{"formula": "tetragonal NaLiSrSiO4", "sg": "I-4, tetragonal", "case": "biaxially strained by -3% in the (001) plane", "xc": "r2SCAN", "calculated electronic band gap [eV]": 5.51}
{"formula": "monoclinic BaP3", "sg": "C2/m, monoclinic", "xc": "r2SCAN50", "calculated electronic band gap [eV]": 3.27}
{"formula": "BaCuZn2", "sg": "R-3m", "xc": "SCAN", "calculated electronic band gap [eV]": 0.00}
{"formula": "In2Al2PSb3", "sg": "Pmm2", "xc": "r2SCAN", "calculated electronic band gap [eV]": 0.74}
{"formula": "chalcopyrite ZnGeP2", "sg": "I-42d", "xc": "LAK", "calculated electronic band gap [eV]": 1.83, "experiment": "band gap 2.1 eV (single crystal, 300 K)"}
{"formula": "MoSi2-type Cr2Al", "case": "uniaxial strain ∥ [100]: +2%", "xc": "SCAN", "calculated electronic band gap [eV]": 0.00}
{"formula": "hexagonal Ni2AgSn", "sg": "P63/mmc, hexagonal", "xc": "HSEsol", "calculated electronic band gap [eV]": 0.00}
{"formula": "Ga5P2As2Sb", "sg": "Imm2", "case": "on the lattice of In5P2As2Sb", "xc": "HSE06", "calculated electronic band gap [eV]": 0.00}
{"formula": "orthorhombic Ir2Pt", "sg": "Immm, orthorhombic", "case": "keeping the Ir2Ni lattice", "xc": "r2SCAN", "calculated electronic band gap [eV]": 0.00}
{"formula": "monoclinic Cd5SSeTe3", "sg": "Cm, monoclinic", "xc": "HSE06", "calculated electronic band gap [eV]": 1.21}
{"formula": "rhombohedral ordered In0.25Al0.75As", "sg": "R3m, rhombohedral", "xc": "DD-r2SCANH", "calculated electronic band gap [eV]": 1.92}
{"formula": "Cd2HgZn2S5", "sg": "R3m", "xc": "HISS", "calculated electronic band gap [eV]": 2.17}
{"formula": "monoclinic Ga3AlSbAs3", "sg": "Pm, monoclinic", "xc": "HSE06", "calculated electronic band gap [eV]": 0.92}
{"formula": "monoclinic IrRhPt10", "sg": "C2/m, monoclinic", "case": "biaxially strained by +1.5% in the (001) plane", "xc": "PBEsol", "calculated electronic band gap [eV]": 0.00}
{"formula": "tetragonal LiZnAsO4", "sg": "I-4, tetragonal", "case": "keeping the LiZnPO4 lattice", "xc": "M06", "calculated electronic band gap [eV]": 6.20}
{"formula": "triclinic CsYIn2Br3Cl3", "sg": "P1, triclinic", "xc": "MS1", "calculated electronic band gap [eV]": 3.65}
{"formula": "WTlOBr4", "sg": "C2/m", "case": "+1.6% biaxial strain in the (100) plane, other dimensions held", "xc": "HSE06", "calculated electronic band gap [eV]": 0.00}
{"formula": "orthorhombic CaSnS3", "sg": "Pnma, orthorhombic", "xc": "HSE06", "calculated electronic band gap [eV]": 1.54, "experiment": "CaSnS3 (orthorhombic, Pnma): band gap 1.72 eV (film)"}
{"formula": "WRuAl2", "sg": "Ama2", "xc": "mTASK", "calculated electronic band gap [eV]": 0.00}
{"formula": "monoclinic Si2GeC", "sg": "Cm, monoclinic", "xc": "HSE06", "calculated electronic band gap [eV]": 1.49}
{"formula": "tetragonal LiFeI4", "sg": "I-4, tetragonal", "xc": "HISS", "remark": "not the ground state", "calculated electronic band gap [eV]": 2.66}
{"formula": "hexagonal SO3", "sg": "P6322, hexagonal", "xc": "optB88-vdW", "calculated electronic band gap [eV]": 0.00}
{"formula": "NbGaF6", "sg": "R-3", "xc": "PBEsol", "calculated electronic band gap [eV]": 3.25}
{"formula": "monoclinic Ba3IrO6", "sg": "C2/m, monoclinic", "xc": "HSE12s", "remark": "not the ground state", "calculated electronic band gap [eV]": 1.96}